DFT results

| formula | space group | case | method | remark | energy of formation [eV/atom] | measured |
|---|---|---|---|---|---|---|
| GaNi$_{2}$Ge$_{2}$ | Pmmn, #59 | - | SevenNet-l3i5 (machine-learned potential) | - | -0.24 | - |
| CdTlRbSe$_{2}$ | C2/m, #12 | - | PBEsol | - | -0.68 | - |
| BiPd$_{12}$Y$_{2}$Sb | I4/mmm, #139 | - | AM05 | doubtful: it includes the strain energy of another functional's geometry | -0.55 | - |
| Ti$_{2}$Hf$_{3}$S$_{4}$Se$_{6}$ | Cm, #8 | - | vdW-DF | doubtful: it includes the strain energy of another functional's geometry | -1.45 | - |
| InPd$_{3}$Ag$_{3}$Sb | Imm2, #44 | - | r²SCAN+SOC | doubtful: it includes the strain energy of another functional's geometry | -0.20 | - |
| LuYCl$_{2}$F$_{4}$ | I4/mmm, #139 | - | PET-MAD-S 1.6 (machine-learned potential) | - | -3.80 | - |
| NbMo$_{2}$TiC$_{4}$ | C2/m, #12 | - | PET-OMAD-S (machine-learned potential) | - | -0.41 | - |
| Hf$_{2}$CS | R3m, #160 | - | OFR2 | doubtful: it includes the strain energy of another functional's geometry | -1.49 | - |
| Sn$_{2}$AgLa$_{8}$ | C2/m, #12 | - | PET-MAD-S 1.6 (machine-learned potential) | doubtful: it relaxed to a cell whose proportions differ from the given one's by over 8% | -0.41 | - |
| Ni$_{8}$Co$_{3}$Fe | P$\bar{3}$1m, #162 | - | PET-OMat-S (machine-learned potential) | - | -0.02 | - |
| Au$_{4}$PdSc | C2/m, #12 | - | r²SCAN+D3(BJ)-ATM | - | -0.51 | - |
| VTi$_{2}$HfSe$_{8}$ | P2/m, #10 | 2D slab, number of layers: 1 | rVV10 | - | -0.89 | - |
| CuPt$_{5}$Co$_{4}$ | P4/mmm, #123 | - | AM05 | - | -0.07 | - |
| AgAsSe | Pnma, #62 | - | PBEsol | - | -0.02 | - |
| Cu$_{4}$Hf$_{3}$Si$_{2}$ | P$\bar{6}$2m, #189 | - | HSE06 | doubtful: it includes the strain energy of another functional's geometry | -0.51 | - |
| SnCuAg | F$\bar{4}$3m, #216 | - | r2SCAN | - | 0.09 | - |
| BiIn$_{2}$Se$_{2}$S$_{2}$ | Imma, #74 | - | HSE06 | doubtful: it includes the strain energy of another functional's geometry | -0.43 | - |
| InRh$_{3}$Mg$_{2}$ | Cmmm, #65 | - | LDA | doubtful: it includes the strain energy of another functional's geometry | -0.49 | - |
| Ta$_{4}$Hf$_{4}$Te$_{3}$Se | I4mm, #107 | - | r²SCAN+D3(BJ) | - | -0.60 | - |
| triclinic HfS₂Se₄TiZr | P1̄ | - | BEEF-vdW | doubtful: it includes the strain energy of another functional's geometry | -1.33 | - |
| NaAgInGaTe4 | I-4 | - | LDA | - | -0.31 | - |
| BiSc$_{7}$O$_{4}$S$_{8}$ | I4mm, #107 | - | rev-vdW-DF2 | - | -2.30 | - |
| Cd$_{2}$KF$_{5}$ | Immm, #71 | - | PBEsol | - | -2.31 | - |
| HgS (mercury sulfide) | P4$_{2}$/mnm, #136 | - | PET-OMAD-S (machine-learned potential) | - | -0.16 | HgS (phase not stated): formation enthalpy = -13.9 kcal/mol (298 K) |
| Ag4CdHgSi2Se2Te6 | Cm | - | r2SCAN | - | -0.22 | - |
| Ta3Al2C | P4132 | - | AM05 | doubtful: it includes the strain energy of another functional's geometry | -0.48 | - |
| Pt$_{3}$Se$_{4}$Te$_{2}$ | Cm, #8 | 2D slab, number of layers: 1 | MACE-MPA-0 (machine-learned potential) | doubtful: it includes the strain energy of another functional's geometry | -0.35 | - |
| Ga$_{4}$Zn$_{3}$MgSc$_{8}$ | Pm$\bar{3}$m, #221 | - | PBEsol | - | -0.50 | - |
| Sr$_{2}$Sb$_{2}$O$_{2}$S$_{3}$ | C2/m, #12 | - | PBEsol | - | -1.59 | - |
| ZnMgSe$_{2}$ | Cm, #8 | - | HSE06 | - | -1.13 | - |
| Zr3InC | C2/m | - | r2SCAN | - | -0.65 | - |
| NiUBa$_{2}$O$_{6}$ | Fm$\bar{3}$m, #225 | - | r2SCAN | - | -2.95 | - |